First-principles data

When the (0 0 1) gamma-SnF2 surface (film 6.1 angstroms in thickness) is calculated with DFT-PBEsol, the calculated electronic band gap is 2.87 eV.